{"formula": "a-SiO2 (4.1 OH/nm²)", "case": "reaction O-H* + Ta(NMe2)5 → O-Ta(NMe2)4* + HNMe2 (Ta(NMe2)5 = pentakis(dimethylamido)tantalum) at a full inhibitor layer of bis(dimethylamino)dimethylsilane (bound by SiMe2(NMe2)2 + H* → SiC4H12N* + C2H7N; 2.1 per nm²), simulation cell cross-section 1.45 nm²", "xc": "r2SCAN+rVV10", "remark": "not checked against measurements; an unconfirmed saddle; one patch of a glass that a learned potential made; the slab has a lower form", "transition-state energy relative to the separated reactants [eV]": 0.29, "reaction barrier from the adsorbed state [eV]": 1.10, "ΔETS, inhibited minus uninhibited surface, each at its best site [eV]": 1.51}
{"formula": "CH3CCH* → CH3CC* + H* on Al/Co-terminated CoAl(110)", "xc": "rev-vdW-DF2", "remark": "this method missed its lab check", "energy barrier for the surface reaction from the adsorbed initial state [eV]": 0.99, "transition-state energy relative to the gas-phase reactant [eV]": -1.93}